crystal & space group & system & method & result \\
\hline
zinc blende ZnS & F-43m & W interstitial & r2SCAN & distance from the W atom to its nearest neighbour, S (charge +3) 2.59 Å; distance from the W atom to its nearest neighbour, Zn (charge +2) 2.54 Å; distance from the W atom to its nearest neighbour, Zn (charge +1) 2.52 Å; distance from the W atom to its nearest neighbour, Zn (charge 0) 2.51 Å; distance from the W atom to its nearest neighbour, S (charge -1) 2.41 Å \\
stibnite diantimony trisulfide & - & W-on-Sb substitution, 4c Wyckoff site, 5 S neighbors, mean distance 2.70 Å & HSE06 & distance from the W atom to its nearest neighbour, S (charge 0) 2.42 Å; displacement of the W atom from the lattice site (charge 0) 0.26 Å; distance from the W atom to its nearest neighbour, S (charge -2) 2.43 Å; displacement of the W atom from the lattice site (charge -2) 0.28 Å \\